- C16H12Ag2N8 (P-1, #2): r2SCAN+rVV10 formation energy from the elements 0.1 eV atom⁻¹
- YScMg2 (P4/mmm, #123): r2SCAN average atomic basin volume of yttrium from Bader analysis 23.4 Å³, average atomic basin volume of scandium from Bader analysis 19.1 Å³, average atomic basin volume of magnesium from Bader analysis 29.8 Å³
- La12Ni6Sn (Im-3, #204): r2SCAN number of interstitial electrons per formula unit 0.49
- Sc2FeSi2 (Immm, #71): r2SCAN largest local spin moment inside an integration sphere 1.94 μB
- ScAmSe3 (Cmcm, #63): r2SCAN 3d-projected electron count per Sc site in the occupied bands 1.6, 6d-projected electron count per Am site in the occupied bands 1.9, 5f-projected electron count per Am site in the occupied bands 6.5, EF-referenced center of mass of the occupied Am 5f partial DOS -0.71 eV, 4p-projected electron count per Se site in the occupied bands 4.6, EF-referenced center of mass of the occupied Se 4p partial DOS -2.37 eV
- SrAg2Se2 (I4/mmm, #139): r2SCAN band gap pressure coefficient 38.0 meV/GPa, calculated dE_g/d ln V -2.15 eV, calculated logarithmic volume derivative of the minimum direct bandgap -2.76 eV, bulk modulus 56.5 GPa
- MgPt2 (I41/amd): r2SCAN Fermi-level DOS projected onto Pt 5d orbitals (per eV per Pt atom) 0.36
- MgPd2Sn (Fm-3m, #225): r2SCAN volume 17 Å^3/atom
- Sc4IrAl3 (Pmmm, #47): r2SCAN nearest-neighbour bond length d(Sc–Ir) 2.77 Å, nearest-neighbour bond length d(Sc–Al) 2.87 Å
- Mg3Pd2Al7 (R-3m): r2SCAN worst-axis resistivity scaling figure of merit ρ0 × λ 25.1 ×10⁻¹⁶ Ω m²
- CaPd7Ge2 (I4/mmm, #139): r2SCAN σ_abs/V for a small spherical nanoparticle in water at λ = 400–700 nm 19 μm²/μm³, σ_abs/V for a small spherical nanoparticle in water at λ = 700–1350 nm 5.5 μm²/μm³
- Zr5Fe4Ir (P4/mmm, #123): r2SCAN magnitude of the spin contribution to the iridium magnetic moment in the presence of SOC 0.20 μB, total spin moment M_spin with spin–orbit coupling (SOC) 3.20 μB per formula unit